Calculated properties

When the band of the antisymmetric Si-C stretch of CH3 bonded to Si (mixed with the rock of CH3 bonded to Si; one mode per cell) at the reacting site before the step O-SiMe3* + MgCp2 → O-Mg(C5H5)* + Si(C5H5)Me3 (earlier: SiMe3(NMe2) binds at O-H and loses NMe2 as HNMe2) on hydroxylated α-cristobalite SiO2(101) (single silanols, 4.9 OH/nm²) (1.6 nm² cell) is calculated with rev-vdW-DF2, the mean length of the stretching bonds is 1.871 Å.